Simulation summary

compound  space group  functional  Debye temperature ΘD from the average sound velocity [K]
Mg2GaN  R-3m  r2SCAN meta-GGA  427.6
Zn₃CdSe₂Te₂  Pmm2  r2SCAN meta-GGA  227.6
AuSrO₂  Cmmm  r2SCAN meta-GGA  283.1
Mg2SnTe4  I-42m  DFT (PBEsol)  143.7